First-principles data

compound  system  theory  remark  O K-edge absorption onset shift relative to the same atom without the defect [eV]  O K-edge XAS centroid shift vs. the same atom in the defect-free structure [eV]
amorphous In-Ga-Zn oxide (In:Ga:Zn = 4:1:1)  O atom (of a hydroxyl; neighbours Ga at 1.96 Å (which has 4 O), In at 2.28 Å (5 O), In at 2.35 Å (5 O); H at 0.972 Å; 0.97 Å from the defect) at interstitial H (charge +1; as a hydroxyl; nearest metals Ga at 2.4 Å, In at 2.7 Å, In at 2.7 Å, Ga at 2.9 Å and Ga at 3.1 Å)  LAK with a full core hole on r2SCAN geometries  such values missed their lab check; a learned potential made the glass  2.07  0.79
amorphous In-Ga-Zn oxide (In:Ga:Zn = 1:1:2)  O atom (neighbours Ga at 1.86 Å (which has 4 O), Zn at 1.99 Å (4 O), In at 2.17 Å (4 O), Zn at 2.21 Å (5 O); 3.74 Å from the defect) at an O vacancy (charge 0; the missing O was bonded to 2 In and 2 Zn; nearest metals Zn at 1.7 Å, In at 1.8 Å, In at 2.5 Å, Zn at 2.6 Å and Zn at 3.5 Å)  LAK with a full core hole on r2SCAN geometries  such values missed their lab check; a learned potential made the glass  0.35  -0.03
amorphous InGaZnO4 of low density (5.53 g/cm³)  O atom (of a hydroxyl; neighbours In at 2.09 Å (which has 5 O), In at 2.14 Å (6 O), In at 2.52 Å (7 O); H at 0.996 Å; 1.0 Å from the defect) at interstitial H (charge +1; as a hydroxyl; nearest metals Zn at 2.5 Å, In at 2.6 Å, In at 2.6 Å, In at 2.7 Å and Ga at 2.9 Å)  r2SCAN with a full core hole  such values missed their lab check; a learned potential made the glass  1.82  1.31
amorphous In-Zn-O with In:Zn = 1:3  O atom (neighbours Zn at 1.93 Å (which has 4 O), Zn at 2.08 Å (4 O), In at 2.13 Å (4 O), In at 2.48 Å (6 O); 1.81 Å from the defect) at an O vacancy (charge +2; the missing O was bonded to 4 In; nearest metals In at 2.2 Å, In at 2.5 Å, In at 2.6 Å, In at 2.6 Å and Zn at 2.9 Å)  LAK with a full core hole on r2SCAN geometries  such values missed their lab check; a learned potential made the glass  -0.06  -0.26
non-crystalline In–Ga–Zn oxide with [In]:[Ga]:[Zn] = 3:1:1  O atom (neighbours In at 2.01 Å (which has 5 O), In at 2.07 Å (5 O), In at 2.08 Å (6 O); 2.83 Å from the defect) at an O vacancy (charge 0; the missing O was bonded to 3 In; nearest metals In at 1.7 Å, In at 1.8 Å, In at 2.2 Å, In at 3.2 Å and Ga at 3.6 Å)  r2SCAN with half a core hole  such values missed their lab check; a learned potential made the glass  -0.45  0.01
amorphous In2O3  O atom (neighbours In at 2.09 Å (which has 6 O), In at 2.09 Å (5 O), In at 2.23 Å (5 O); 3.59 Å from the defect) at an O vacancy (charge +2; the missing O was bonded to 3 In; nearest metals In at 2.5 Å, In at 2.9 Å, In at 3.2 Å, In at 3.6 Å and In at 3.8 Å)  r2SCAN with half a core hole  such values missed their lab check; a learned potential made the glass; includes a lasting rearrangement of the glass  0.15  0.14
non-crystalline In–Ga–Zn oxide with [In]:[Ga]:[Zn] = 1:3:6  O atom (of a hydroxyl; neighbours Zn at 1.94 Å (which has 3 O), Zn at 2.01 Å (4 O), Zn at 2.15 Å (4 O); H at 0.994 Å; 0.99 Å from the defect) at interstitial H (charge +1; as a hydroxyl; nearest metals Zn at 2.4 Å, Zn at 2.5 Å, Zn at 2.5 Å, Zn at 2.6 Å and Ga at 2.8 Å)  LAK with a full core hole on r2SCAN geometries  such values missed their lab check; a learned potential made the glass  2.30  1.07
amorphous In-Ga-Zn oxide (In:Ga:Zn = 3:1:2)  O atom (neighbours Ga at 1.85 Å (which has 5 O), Zn at 1.97 Å (4 O), Zn at 2.02 Å (4 O), In at 2.25 Å (4 O); 2.87 Å from the defect) at an O vacancy (charge 0; the missing O was bonded to 2 In and 1 Ga; nearest metals In at 1.5 Å, In at 1.6 Å, Ga at 2.9 Å, Ga at 3.1 Å and In at 3.4 Å)  LAK with a full core hole on r2SCAN geometries  such values missed their lab check; a learned potential made the glass; it may ionize in a larger cell; includes a lasting rearrangement of the glass  -0.73  -0.03
non-crystalline In–Ga–Zn oxide with [In]:[Ga]:[Zn] = 2:1:1  O atom (neighbours Zn at 1.98 Å (which has 5 O), In at 2.02 Å (5 O), In at 2.15 Å (6 O); 3.02 Å from the defect) at an O vacancy (charge 0; the missing O was bonded to 2 In and 1 Ga; nearest metals Ga at 1.6 Å, In at 1.9 Å, In at 2.6 Å, Zn at 2.7 Å and Zn at 2.9 Å)  LAK with a full core hole on r2SCAN geometries  such values missed their lab check; a learned potential made the glass  -0.48  -0.07
non-crystalline In–Ga–Zn oxide with [In]:[Ga]:[Zn] = 10:1:1  O atom (neighbours In at 2.11 Å (which has 6 O), In at 2.12 Å (6 O), In at 2.14 Å (5 O), In at 2.32 Å (6 O); 3.54 Å from the defect) at an O vacancy (charge +2; the missing O was bonded to 3 In; nearest metals In at 1.9 Å, In at 2.2 Å, In at 2.6 Å, In at 3.5 Å and In at 3.7 Å)  r2SCAN with a full core hole  such values missed their lab check; a learned potential made the glass; the structure isn't a minimum in HSE06; includes a lasting rearrangement of the glass  0.07  -0.23
non-crystalline In–Ga–Zn oxide with [In]:[Ga]:[Zn] = 1:3:2  O atom (neighbours Ga at 1.85 Å (which has 4 O), Ga at 1.94 Å (4 O), Ga at 1.98 Å (4 O); 2.43 Å from the defect) at an O vacancy (charge +2; the missing O was bonded to 2 In and 1 Ga; nearest metals Ga at 2.0 Å, Ga at 2.4 Å, In at 2.4 Å, In at 3.0 Å and Ga at 3.0 Å)  LAK with a full core hole on r2SCAN geometries  such values missed their lab check; a learned potential made the glass; includes a lasting rearrangement of the glass  0.10  -0.50
non-crystalline In–Ga–Zn oxide with [In]:[Ga]:[Zn] = 4:2:3  O atom (of a hydroxyl; neighbours In at 2.08 Å (which has 6 O), In at 2.18 Å (5 O), Zn at 2.27 Å (5 O); H at 1.010 Å; 1.01 Å from the defect) at interstitial H (charge +1; as a hydroxyl; nearest metals Zn at 2.5 Å, Zn at 2.5 Å, In at 2.5 Å, Ga at 2.8 Å and Ga at 2.8 Å)  r2SCAN with half a core hole  such values missed their lab check; a learned potential made the glass  1.26  1.49
amorphous In-Ga oxide (In:Ga = 1:1)  O atom (neighbours In at 2.09 Å (which has 5 O), In at 2.09 Å (5 O), In at 2.15 Å (6 O); 2.42 Å from the defect) at an O vacancy (charge +2; the missing O was bonded to 3 In and 1 Ga; nearest metals Ga at 2.0 Å, In at 2.3 Å, In at 2.5 Å, In at 2.7 Å and In at 3.3 Å)  r2SCAN with a full core hole  such values missed their lab check; a learned potential made the glass  -0.27  -0.20
amorphous In-Ga-Zn oxide (In:Ga:Zn = 1:2:1)  O atom (neighbours Ga at 1.87 Å (which has 5 O), Zn at 1.97 Å (3 O), Zn at 2.04 Å (4 O), In at 2.40 Å (6 O); 2.4 Å from the defect) at an O vacancy (charge 0; the missing O was bonded to 1 Ga and 3 Zn; nearest metals Zn at 1.5 Å, Zn at 1.6 Å, Zn at 1.6 Å, Ga at 2.7 Å and In at 3.5 Å)  LAK with a full core hole on r2SCAN geometries  such values missed their lab check; a learned potential made the glass  0.10  -0.38
amorphous In-Ga oxide (In:Ga = 3:1)  O atom (neighbours In at 2.14 Å (which has 5 O), In at 2.18 Å (6 O), In at 2.29 Å (4 O), In at 2.34 Å (6 O); 2.76 Å from the defect) at an O vacancy (charge 0; the missing O was bonded to 3 In; nearest metals In at 1.7 Å, In at 2.0 Å, In at 2.1 Å, In at 3.7 Å and In at 3.7 Å)  LAK with a full core hole on r2SCAN geometries  such values missed their lab check; a learned potential made the glass; the structure isn't a minimum in HSE06; it may ionize in a larger cell  -0.09  -0.07
non-crystalline In–Ga–Zn oxide with [In]:[Ga]:[Zn] = 2:1:2  O atom (neighbours Zn at 1.93 Å (which has 4 O), Zn at 1.98 Å (4 O), Zn at 2.00 Å (4 O), In at 2.11 Å (5 O); 2.29 Å from the defect) at an O vacancy (charge +2; the missing O was bonded to 1 Ga and 3 Zn; nearest metals Ga at 1.8 Å, Zn at 2.0 Å, Zn at 2.2 Å, Zn at 2.7 Å and In at 3.6 Å)  r2SCAN with a full core hole  such values missed their lab check; a learned potential made the glass  0.14  -0.24